First-principles data

* Li2AgBi in F-43m: r²SCAN+D4 density of states within about 0.2 eV of the Fermi level 0.020 states/eV per atom
* NiSn in Pm-3m: GGA-PBE density of states within about 0.2 eV of the Fermi level 0.551 states/eV per atom, mean Fermi velocity 6.058 10⁵ m/s
* TaNbN2 in Pmma: GGA-PBE density of states within about 0.2 eV of the Fermi level 0.191 states/eV per atom
* La2CoSnO6 in Fm-3m, at 5 GPa: GGA-PBE density of states within about 0.2 eV of the Fermi level 0.166 states/eV per atom, spin polarisation near the Fermi level -3.27 %, largest spin moment on one atom 0.090 μB
* MoRe in Pm-3m: GGA-PBE density of states within about 0.2 eV of the Fermi level 0.990 states/eV per atom, mean Fermi velocity 6.000 10⁵ m/s, shear modulus (Hill average) 124.3 GPa, Young's modulus (Hill average) 328.4 GPa, energy relative to the Cmm2 structure -20.67 meV/atom, Poisson's ratio (Hill average) 0.322
* Ti4VCN4 in Immm: GGA-PBE density of states within about 0.2 eV of the Fermi level 0.476 states/eV per atom
* MnFeNi6 in P4/mmm: LDA density of states within about 0.2 eV of the Fermi level 0.917 states/eV per atom, spin polarisation near the Fermi level -11.19 %, largest spin moment on one atom 2.939 μB
* orthorhombic NiGe in Pnma: PW91 density of states within about 0.2 eV of the Fermi level 0.272 states/eV per atom